Calculated properties

According to harmonic transition-state theory on RPBE//rev-vdW-DF2, the surface reaction AlH(hfac)(ads) → AlH(ads) + hfac(ads) on Rh(111) (hfac: hexafluoroacetylacetonate) (remark: only an estimate, as no saddle converged) has a log₁₀ of the forward rate constant kf (s⁻¹) at 200 °C of -5.9, a log₁₀ of the forward rate constant kf (s⁻¹) at 300 °C of -2.6, a log₁₀ of the forward rate constant kf (s⁻¹) at 400 °C of -0.2 and a lg(k_rev/s⁻¹) at 300 °C, site-normalised, unit coverages of 8.7.